Computed values

* perovskite (BaTiO3)_8 containing 4 substitutional Pb at Ba positions, single SQS cell, stress σ = 0, SG P42mc, pseudocubic setting with a ≤ b ≤ c: DFT-LDA (remark: not checked against measurements; the cell is polar, so this may be a frozen ferroelectric's response; includes local shifts around the defects) ionic polarization from formal charges 32.4 μC/cm²
* Zn/La co-doped CaTiO3 perovskite (1 Zn replacing Ti and 2 La replacing Ca per 8 f.u.), most stable configuration found, fully relaxed, P1 symmetry, pseudocubic a ≤ b ≤ c: r2SCAN+rVV10 (remark: not checked against measurements; the perovskite cell's tilts and polarity may come from its cation order; the cell is polar, so this may be a frozen ferroelectric's response; includes local shifts around the defects) ionic polarization from formal charges 8.7 μC/cm²
* TiO2:In,Ta (rutile, 1 In_Ti + 1 Ta_Ti in 16 f.u.), lowest-energy arrangement identified, zero stress, space group Cm (No. 8), axes of the ideal rutile cell with a ≤ b: DFT-LDA (remark: not checked against measurements; the rutile cell can't hold a distortion that may lower it; functionals disagree on how polar it is; the cell is polar, so this may be a frozen ferroelectric's response; undoped rutile TiO2 comes out much too soft; includes local shifts around the defects) ionic polarization from formal charges 1.6 μC/cm²
* perovskite BaTiO3 with 2 Na for Ba and 2 Nb for Ti in 8 formula units, one quasi-random cell, stress-free, space group Cm, pseudocubic axes a ≤ b ≤ c: r2SCAN+rVV10 (remark: not checked against measurements; the cell is polar, so this may be a frozen ferroelectric's response; includes local shifts around the defects) ionic polarization from formal charges 22.1 μC/cm²